Simulation summary

At the HSE06 ΔSCF on r²SCAN geometries level, an O atom (of a hydroxyl; neighbours Zn at 1.97 Å (which has 4 O), Zn at 2.17 Å (4 O), In at 2.20 Å (5 O); H at 0.970 Å; 0.97 Å from the defect) at interstitial H (charge +1; as a hydroxyl; nearest metals Zn at 2.4 Å, In at 2.6 Å, Zn at 2.6 Å, Zn at 2.8 Å and In at 2.9 Å) in low-density non-crystalline InGaZnO4 (mass density 5.24 g/cm³) (remark: a learned potential made the glass; without the cell's charged background, about 0.2 eV higher per unit of positive charge) shows an oxygen 1s core-level binding energy minus its mean value in the film without defects of 2.23 eV.